1. clean Si(100)-p(2×2) with buckled dimers, surface Si atom (bonded to 3 Si, and to Si of the adsorbate; 0.3 Å below the adsorbate-free surface's top heavy atom) beside reacted SiMeCl3 (split into CH3Cl2Si (on Si) and Cl (on Si)), coverage 0.85 × 10¹⁴ cm⁻²: PBEsol ΔSCF on r2SCAN+rVV10 geometries (remark: its lab check passed, but had no case like this; other products may be lower) Si 2p3/2 binding energy (referenced to the vacuum level of the adsorbate-free surface, calibrated to one measured line) 104.49 eV, Si 2p3/2 CLS relative to the substrate component 0.15 eV
2. amorphous SiO2 surface at a coverage of 4.1 Si-CH3 groups per nm², Si atom (in a molecule with no bond to the surface; bonded to 3 O and C) of intact adsorbed Si(nPr)(OMe)3, coverage 0.69 × 10¹⁴ cm⁻²: HSE06 ΔSCF on r2SCAN+rVV10 geometries (remark: its lab check passed, but had no case like this; one small patch, and a learned potential made the glass) Si 2p3/2 binding energy (referenced to the vacuum level of the adsorbate-free surface, calibrated to one measured line) 106.47 eV, Si 2p3/2 CLS relative to the substrate component -1.63 eV
3. clean (0001) surface of ruthenium, Si atom (bonded to F and 3 C) of intact adsorbed SiMe3F, coverage 0.99 × 10¹⁴ cm⁻²: RPBE ΔSCF on r2SCAN+rVV10 geometries (remark: its lab check passed, but had no case like this; at best metastable, as a reacted form is lower; the hole is probably overscreened in this small cell) Si 2p3/2 core-level binding energy (CLBE, Fermi-level reference, aligned to one measured peak) 101.48 eV
4. Si0.5Ge0.5(100)-(2×1), with one H on each dimer atom, surface Si atom (bonded to 2 Si and Ge, and to O of the adsorbate; 1.0 Å below the adsorbate-free surface's top heavy atom) beside reacted MoO2Cl2 (split into Cl2HMoO (with H from the slab, on Ge) and O (on Si)), coverage 0.82 per nm²: PBEsol ΔSCF on r2SCAN+rVV10 geometries (remark: its lab check passed, but had no case like this; one random arrangement of the alloy; other products may be lower) Si 2p3/2 binding energy (referenced to the vacuum level of the adsorbate-free surface, calibrated to one measured line) 104.68 eV, Si 2p3/2 CLS relative to the substrate component 0.60 eV
5. InGaZnO4 (amorphous, bare surface), Si atom (bonded to 2 H and 2 I, and to O of the surface) of intact adsorbed SiH2I2, coverage 0.86 × 10¹⁴ cm⁻²: PBEsol ΔSCF on r2SCAN+rVV10 geometries (remark: its lab check passed, but had no case like this; one small patch, and a learned potential made the glass; at best metastable, as a reacted form is lower) Si 2p3/2 binding energy (referenced to the vacuum level of the adsorbate-free surface, calibrated to one measured line) 107.92 eV
6. bare RuAl(110), Si atom (bonded to H and 3 Cl) of intact adsorbed SiHCl3, coverage 1.00 per nm²: PBEsol ΔSCF on r2SCAN+rVV10 geometries (remark: its lab check passed, but had no case like this; at best metastable, as a reacted form is lower) Si 2p3/2 core-level binding energy (CLBE, Fermi-level reference, aligned to one measured peak) 102.74 eV
7. OH-terminated amorphous HfO2 (6.7 OH nm⁻²), Si atom (bonded to H and 3 C) of intact adsorbed SiHMe3, coverage 0.84 × 10¹⁴ cm⁻²: r2SCAN ΔSCF on r2SCAN+rVV10 geometries (remark: its lab check passed, but had no case like this; one small patch, and a learned potential made the glass) Si 2p3/2 binding energy (referenced to the vacuum level of the adsorbate-free surface, calibrated to one measured line) 105.39 eV
8. clean Si-Co-Si trilayer-terminated CoSi2(111), surface Si atom (bonded to 4 Co and 2 Si, and to O of the adsorbate; 3.1 Å below the adsorbate-free surface's top heavy atom) beside reacted O3 (split into 2 × O (on Si) and O (on Co and Si)), coverage 0.91 × 10¹⁴ cm⁻²: PBEsol ΔSCF on r2SCAN+rVV10 geometries (remark: its lab check passed, but had no case like this; other products may be lower) Si 2p3/2 core-level binding energy (CLBE, Fermi-level reference, aligned to one measured peak) 100.18 eV, Si 2p3/2 CLS relative to the substrate component 0.60 eV
9. β-Si3N4(0001) (6.0 NH2/nm², 6.0 NH/nm²), Si atom (in Cl4Si2; bonded to 3 Cl and Si, and to N of the surface) of the adsorbed product of the step N-H* + N-Si(SiCl3)Cl2* → (N)2Si(SiCl3)Cl* + HCl (earlier: Si2Cl6 binds at N-H and loses Cl as HCl; SiCl3 = trichlorosilyl), coverage 0.67 × 10¹⁴ cm⁻²: r2SCAN ΔSCF on r2SCAN+rVV10 geometries (remark: its lab check passed, but had no case like this; the product may have lower forms) Si 2p3/2 binding energy (referenced to the vacuum level of the adsorbate-free surface, calibrated to one measured line) 106.05 eV, Si 2p3/2 CLS relative to the substrate component 1.38 eV, Si 2p3/2 initial-state shift vs. the substrate line 1.55 eV, ΔBE_final(Si 2p3/2) vs. substrate peak -0.17 eV
10. Mo(110) surface with a 1/2 ML (2×1) oxygen overlayer in threefold sites, Si atom (in Cl2HSi; bonded to H and 2 Cl, and to O of the surface) of reacted SiHCl3 (split into Cl2HSi (on O) and Cl (on Mo)), coverage 0.89 × 10¹⁴ cm⁻²: PBEsol ΔSCF on r2SCAN+rVV10 geometries (remark: its lab check passed, but had no case like this; other products may be lower) Si 2p3/2 core-level binding energy (CLBE, Fermi-level reference, aligned to one measured peak) 102.64 eV
11. bare Ir(111), Si atom (bonded to 2 N and 2 C) of intact adsorbed SiMe2(NMe2)2, coverage 0.98 per nm²: RPBE ΔSCF on r2SCAN+rVV10 geometries (remark: its lab check passed, but had no case like this; the hole is probably overscreened in this small cell) Si 2p3/2 core-level binding energy (CLBE, Fermi-level reference, aligned to one measured peak) 101.75 eV
12. clean (111) surface of rhodium, Si atom (in SiH; bonded to H, and to 3 Rh of the surface) of reacted SiH3 (split into SiH (on Rh) and 2 × H (on Rh)), coverage 1.01 × 10¹⁴ cm⁻²: r2SCAN ΔSCF on r2SCAN+rVV10 geometries (remark: its lab check passed, but had no case like this; other products may be lower) Si 2p3/2 core-level binding energy (CLBE, Fermi-level reference, aligned to one measured peak) 99.05 eV
13. bare cubic TaN(100), distorted, Si atom (in H2ISi; bonded to 2 H and I, and to Ta of the surface) of reacted SiH2I2 (split into H2ISi (on Ta) and I (on Ta)), coverage 0.65 per nm²: PBEsol ΔSCF on r2SCAN+rVV10 geometries (remark: its lab check passed, but had no case like this; the thin slab distorts; the surface is metastable, as it has a lower form; the slab is probably too thin, so it may be 0.4 eV off; other products may be lower) Si 2p3/2 core-level binding energy (CLBE, Fermi-level reference, aligned to one measured peak) 100.15 eV
14. bare C54-phase TiSi2(001), surface Si atom (bonded to 2 Si and 3 Ti, and to 2 Si of the adsorbate; 0.1 Å below the adsorbate-free surface's top heavy atom) beside reacted Si2Cl6 (split into Cl2Si2 (on Si and Ti), 3 × Cl (on Ti) and Cl (on Si and Ti)), coverage 0.64 × 10¹⁴ cm⁻²: r2SCAN ΔSCF on r2SCAN+rVV10 geometries (remark: its lab check passed, but had no case like this; the thin slab distorts; the surface is metastable, as it has a lower form; other products may be lower) Si 2p3/2 core-level binding energy (CLBE, Fermi-level reference, aligned to one measured peak) 99.37 eV, Si 2p3/2 CLS relative to the substrate component 0.40 eV, Si 2p3/2 initial-state shift vs. the substrate line 0.36 eV, ΔBE_final(Si 2p3/2) vs. substrate peak 0.04 eV
15. amorphous Al2O3 with 7.2 F per nm², Si atom (bonded to 2 H and 2 Cl) of intact adsorbed SiH2Cl2, coverage 0.90 per nm²: PBEsol ΔSCF on r2SCAN+rVV10 geometries (remark: its lab check passed, but had no case like this; one small patch, and a learned potential made the glass; the surface is metastable, as it has a lower form) Si 2p3/2 binding energy (referenced to the vacuum level of the adsorbate-free surface, calibrated to one measured line) 108.75 eV
16. pristine AlN(10-10), Si atom (bonded to 4 F) of intact adsorbed SiF4, coverage 1.08 × 10¹⁴ cm⁻²: PBEsol ΔSCF on r2SCAN+rVV10 geometries (remark: its lab check passed, but had no case like this; at best metastable, as a reacted form is lower; less sure, as electrons probably drifted into a level that the hole pulls down) Si 2p3/2 binding energy (referenced to the vacuum level of the adsorbate-free surface, calibrated to one measured line) 111.16 eV
17. clean NiSi(010) (Pnma setting, b the shortest axis), surface Si atom (bonded to 4 Ni and Si, and to W of the adsorbate; 0.2 Å above the adsorbate-free surface's top heavy atom) beside reacted WOCl4 (split into Cl3OW (on Ni and Si) and Cl (on Si)), coverage 0.89 × 10¹⁴ cm⁻²: PBEsol ΔSCF on r2SCAN+rVV10 geometries (remark: its lab check passed, but had no case like this; the thin slab distorts; the surface is metastable, as it has a lower form; other products may be lower) Si 2p3/2 core-level binding energy (CLBE, Fermi-level reference, aligned to one measured peak) 99.02 eV, Si 2p3/2 CLS relative to the substrate component -0.74 eV